Computed values

transition-state theory on r2SCAN+rVV10 predicts that the reaction N-H* + Hf(MeCp)2Me2 → N-Hf(MeCp)Me2* + MeCpH (Hf(MeCp)2Me2 = dimethylbis(methylcyclopentadienyl)hafnium) on AlN(0001), with NH2 on three in four of the top Al atoms and NH3 on the rest (1.00 nm² cell, gas at 10 Pa) (remark: this method missed its lab check on sticking probabilities; a higher saddle may lie on the way; a lower path may exist; crowded by its periodic images; the polar slab has an unscreened field; with estimated vibrations) has a log10 of the prefactor of the reaction from the adsorbed state in s⁻¹ at 250 °C of 11.5 and a log10 of the rate constant from the adsorbed state in s⁻¹ at 250 °C of -13.0.